Simulation summary

| Compound | Theory | Remark | Result |
|---|---|---|---|
| Fm$\bar{3}$m Pt (111) on C2/m Ca$_3$V$_2$O$_8$ (201) | r2SCAN+rVV10 | this method failed a lab check: work of separation | ideal work of separation (W$_{sep}$) 1.15 J m⁻² |
| P6$_3$/mmc NiAs (10$\bar{1}$0) on P2$_1$/m NbSe$_3$ (10$\bar{1}$) | r2SCAN+rVV10 | - | ideal work of separation (W$_{sep}$) 0.425 J m⁻²; shortest interatomic distance across the interface 2.46 Å; Φ(NiAs) − Φ(NbSe$_3$) 0.390 eV |